DFT results

1. trigonal C1 N1 P2 Ti4 (P$\bar{3}$m1, no. 164): PET-OMAD-S (machine-learned potential) lowest ω$_{opt}$(Γ) (< 0 if imaginary) 165.0 cm-1
2. Sr2RhGa6 (P-3m1), (10-10) surface, 20.8 Å film: r2SCAN vacuum work function 2.6 eV